Task: estimate the r2SCAN result for ZrRb₂ClI₄Br (I4mm, no. 107) (remark: doubtful: the cell and its end members may not have kept one structure).
Answer: ΔE_mix vs. I4mm Rb₂ZrClBr₅ and I4mm Rb₂ZrClI₅ -3.194 meV/atom

Q: What does r2SCAN give for CdZr₂C (P6₃/mmc, no. 194)?
A: The mean atomic volume is 18 A^3/atom.

Task: estimate the HSE06 result for ordered ThNBr₀.₅Cl₀.₅ (P4mm, no. 99).
Answer: calculated VBM–CBM gap 3.7 eV

Q: What does mBEEF give for Al₂GaN₃ (P3m1, no. 156) (under an applied pressure of 1.5 GPa)?
A: The mean atomic volume is 11 A^3/atom.

Q: What does r2SCAN give for Ag2Al2SSe3 (C2)?
A: The lowest optical phonon frequency at Γ (imaginary shown as negative) is 26.26 cm-1, the one-third of the trace of the high-frequency dielectric tensor is 5.898 and the static refractive index n(0) averaged over directions is 2.429.

Task: estimate the PET-MAD-S 1.6 (machine-learned potential) result for MoZn3Ga3 (R-3m).
Answer: C44 57.01 GPa, Poisson's ratio (Hill) 0.234, speed of sound (longitudinal, polycrystalline) 4.931 km s⁻¹, transverse elastic wave velocity in the polycrystal 2.906 km s⁻¹ and ΘD (elastic) 381.0 K

Q: What does GFN1-xTB (tight binding) give for ordered InP₀.₂As₀.₆Sb₀.₂ (R3m, no. 160) (remark: without LO-TO splitting)?
A: The highest optical phonon frequency at Γ is 331 cm-1.

Task: estimate the r2SCAN+D3(BJ)-ATM result for ordered Rb₀.₅K₀.₅BrF (Cmcm, no. 63).
Answer: hole eff. mass (directional harmonic avg.) 1.885 m₀ and ω_max(Γ) of the simulation cell 298.1 cm-1

Task: estimate the HSE06 result for CuLi₄NI₂ (Immm, no. 71).
Answer: mean atomic volume 20 A^3/atom

Task: estimate the rev-vdW-DF2 result for AgAs (P3̄m1, no. 164).
Answer: electronic density of states near the Fermi level (within about 0.2 eV) 0.394 states/eV per atom and average Fermi velocity 7.109 10⁵ m/s

Task: estimate the PBEsol result for SrSiN₂ (I4̄2d, no. 122).
Answer: C13 106.3 GPa, C33 140.1 GPa, C44 92.09 GPa, Poisson's ratio (Hill) 0.280, speed of sound (longitudinal, polycrystalline) 7.148 km s⁻¹ and transverse elastic wave velocity in the polycrystal 3.954 km s⁻¹

Task: estimate the HSE06 result for Mg₃BaTe₄ (Pm3̄m, no. 221).
Answer: calculated VBM–CBM gap 0.5 eV

Q: What does LDA give for Cu₂Pt₃Ni₃Co₄ (I4/mmm, no. 139)?
A: The electronic density of states near the Fermi level (within about 0.4 eV) is 1.092 states/eV per atom, the spin polarization P close to the Fermi level is -51.79 % and the largest local magnetic moment (spin contribution) is 1.705 μ_B.

Q: What does PBEsol give for Zn₃Mg₄O₇ (I4/mmm, no. 139) (-4.5% biaxial strain parallel to (001))?
A: The mean atomic volume is 9 A^3/atom.

Task: estimate the LDA result for Sn2GeSi (P3m1) (remark: doubtful: it includes the strain energy of another functional's geometry).
Answer: formation energy from the elements 0.2 eV per atom

Task: estimate the WC result for InPdPtSc (F4̄3m, no. 216) (-3.6% biaxial strain parallel to (111)).
Answer: calculated VBM–CBM gap 0.0 eV

Task: estimate the r2SCAN result for In₃MgBa (I4̄m2, no. 119).
Answer: (ρλ)_c 40.52 10⁻¹⁶ Ω m²

Q: What does r2SCAN give for Ta2WTiC4 (Amm2)?
A: The electronic density of states near the Fermi level (within about 0.2 eV) is 0.396 states/eV per atom.

Task: estimate the PBEsol result for ordered Ba₀.₅Ca₀.₅ZnSn (P3̄m1, no. 164).
Answer: mean atomic volume 26 A^3/atom

Q: What does PET-OMat-S (machine-learned potential) give for ordered Ga₀.₅Al₀.₅As₀.₂₅Sb₀.₇₅ (P3m1, no. 156)?
A: The mean atomic volume is 29 A^3/atom.

Q: What does v2-sregTM give for BiSbAlS₄Cl (Cm, no. 8)?
A: The conduction-band effective mass is 0.39 m₀.

Task: estimate the r2SCAN result for KCsLiVTe4 (I-4).
Answer: mean atomic volume 39 A^3/atom

Q: What does PET-MAD-S 1.6 (machine-learned potential) give for BiPbCsBr₆ (P312, no. 149)?
A: The formation energy from the elements is -1.3 eV per atom.

Task: estimate the PBEsol result for Cu3Te2 (P4mm).
Answer: (ρλ)_c 24.20 10⁻¹⁶ Ω m²